Relaxed structures from a DFT study of one impact of a neutral 25 eV Ar atom on bare Al(100); incident along the normal, aimed at a point 0.1 Å from the highest Al atom, on a line that passes 0.10 Å from Al at the top and 1.90 Å from Al 2.1 Å below the top

They can include metastable forms, forms that only their symmetry keeps from distorting, and reference structures, such as a clean host or a free molecule. Many lattices were held, and may come from another functional. Learned potentials proposed many of the starting structures, and made any amorphous part.

A slab after an impact (115 Al atoms), relaxed in r2SCAN with the first 23 atoms held:
115
Lattice="-11.281 8.4608 0 -2.8203 -14.1013 0 0 0 22" pbc="T T F"
Al -4.23 -12.691 2
Al -7.051 -9.871 2
Al -4.23 -9.871 2
Al -9.871 -7.051 2
Al -7.051 -7.051 2
Al -4.23 -7.051 2
Al -1.41 -7.051 2
Al -12.691 -4.23 2
Al -9.871 -4.23 2
Al -7.051 -4.23 2
Al -4.23 -4.23 2
Al -1.41 -4.23 2
Al -12.691 -1.41 2
Al -9.871 -1.41 2
Al -7.051 -1.41 2
Al -4.23 -1.41 2
Al -1.41 -1.41 2
Al -9.871 1.41 2
Al -7.051 1.41 2
Al -4.23 1.41 2
Al -9.871 4.23 2
Al -7.051 4.23 2
Al -9.871 7.051 2
Al -5.63 -11.284 4.116
Al -2.824 -11.299 4.132
Al -8.46 -8.46 4.09
Al -5.635 -8.455 4.122
Al -2.824 -8.467 4.101
Al -11.292 -5.639 4.089
Al -8.464 -5.636 4.101
Al -5.642 -5.643 4.089
Al -2.812 -5.641 4.094
Al -11.285 -2.826 4.082
Al -8.464 -2.827 4.091
Al -5.638 -2.802 4.091
Al -2.822 -2.828 4.092
Al -11.284 -0.013 4.105
Al -8.467 0.004 4.102
Al -5.635 0.001 4.089
Al -2.824 0.003 4.114
Al -0.011 -0.004 4.099
Al -11.28 2.814 4.097
Al -8.465 2.813 4.1
Al -5.626 2.82 4.105
Al -11.286 5.635 4.104
Al -8.455 5.637 4.092
Al -4.233 -9.866 6.219
Al -7.07 -9.836 6.219
Al -9.868 -7.045 6.204
Al -7.047 -7.035 6.184
Al -4.229 -7.048 6.207
Al -12.695 -4.243 6.242
Al -9.873 -4.241 6.191
Al -7.057 -4.221 6.179
Al -4.247 -4.225 6.199
Al -1.42 -4.227 6.196
Al -9.897 -1.454 6.211
Al -12.7 -1.442 6.229
Al -7.049 -1.405 6.198
Al -4.228 -1.385 6.21
Al -1.401 -1.403 6.194
Al -12.688 1.411 6.205
Al -9.859 1.389 6.197
Al -7.067 1.406 6.196
Al -4.212 1.419 6.241
Al -9.888 4.208 6.199
Al -7.075 4.244 6.205
Al -9.852 7.012 6.156
Al -4.22 -12.688 6.318
Al -5.641 -5.623 8.25
Al -2.838 -2.813 8.208
Al -11.209 8.331 8.195
Al -5.669 -11.2 8.293
Al -2.819 -8.464 8.251
Al -8.461 -8.446 8.255
Al -5.641 -8.404 8.317
Al -11.249 -5.651 8.329
Al -8.43 -5.647 8.255
Al -2.809 -5.634 8.277
Al -8.433 -2.832 8.295
Al -5.63 -2.803 8.308
Al -11.286 -0.016 8.304
Al -8.487 -0.005 8.322
Al -5.646 -0.002 8.301
Al -11.28 2.797 8.284
Al -8.482 2.807 8.302
Al -5.665 2.854 8.282
Al -11.305 5.563 8.32
Al -8.473 5.623 8.261
Al -11.325 -2.87 8.382
Al -2.713 0.069 8.618
Al -2.877 -11.442 8.741
Al -7.032 -9.849 10.385
Al -1.517 -7.167 10.389
Al -7.077 -7.053 10.378
Al -9.905 -7.039 10.363
Al -4.298 -6.758 10.417
Al -1.328 -4.453 10.427
Al -9.66 -4.245 10.361
Al -6.907 -4.242 10.402
Al -4.094 -4.054 10.409
Al -9.858 -1.48 10.439
Al -12.61 -1.42 10.396
Al -7.097 -1.405 10.426
Al -4.356 -1.353 10.435
Al -10 1.413 10.442
Al -7.268 1.426 10.446
Al -9.832 4.228 10.398
Al -7.023 4.242 10.356
Al -9.861 7.001 10.354
Al -4.057 -9.393 10.53
Al -1.653 -1.806 10.465
Al -4.58 1.398 10.475
Al -3.175 -13.612 10.749
Al -4.991 -11.791 10.942
